compound  system  functional  remark  interatomic distance between bonded F and Al atoms [Å]  H···A distance as acceptor A in S–H···A [Å]
AlN(0001), with three F for every four top Al atoms  surface F atom (bonded to Al; accepting an H bond from S; level with the adsorbate-free surface's top heavy atom; one of 5 alike) beside intact adsorbed EtSH, coverage 1.00 per nm²  r2SCAN+rVV10  the slab has an unscreened polarization field; a bond of the surface opens  1.67  1.86